Computed values

Crystal  System  Functional  Remark  Radius of the largest interstitial hole, to the nearest nucleus [Å]
(112̄3) twin plane in WC-type WC  -  r2SCAN meta-GGA  -  2.04
fcc rhodium bicrystal with a Σ3 [11̄0] asymmetric tilt boundary joining (775̄) and (1̄ 1̄ 11) planes  -  r2SCAN meta-GGA  -  2.05
the (116)[1-10] symmetric tilt grain boundary in C11b MoSi2  -  r2SCAN meta-GGA  -  1.92
β-Ga₂O₃ twin boundary with twin plane (110)  -  r2SCAN meta-GGA  a lower structure may exist  2.17
61-degree asymmetric grain boundary joining (2 4 3̄) and (1̄ 5̄ 3) planes in TiSi₂ with the C54 structure  a < b < c setting  r2SCAN meta-GGA  -  2.18
(213) twin interface in NiSi (MnP type)  -  r2SCAN meta-GGA  -  1.95
Σ5 (001) twist grain boundary in rock-salt TaC  -  r2SCAN meta-GGA  -  2.13
the Σ57 (445)[1-10] symmetric tilt grain boundary in bcc Mo  -  r2SCAN meta-GGA  -  2.15
[112̄] symmetric tilt GB Σ21(42̄1) of FCC aluminum  -  r2SCAN meta-GGA  -  2.30
Σ29 (423)[11-2] symmetric tilt grain boundary in diamond-cubic C  -  r2SCAN meta-GGA  -  1.84
the (433) twin boundary in C11b WSi2  -  r2SCAN meta-GGA  -  2.12
the (312) twin boundary in rutile SnO2  -  r2SCAN meta-GGA  a lower structure may exist; may depend on the cell's size  2.11
bcc niobium Σ17(223)[11̄0] symmetrical tilt grain boundary  -  r2SCAN meta-GGA  -  2.12
asymmetric 33.6° grain boundary (-2 -13 5)/(-3 -3 2) (Σ33) in CsCl-type RuAl  -  r2SCAN meta-GGA  -  2.04
the (30-35) twin boundary in WC-type MoP  -  r2SCAN meta-GGA  -  2.15
(1̄03) twin grain boundary in monoclinic HfO₂  -  r2SCAN meta-GGA  a lower structure may exist; may depend on the cell's size  2.64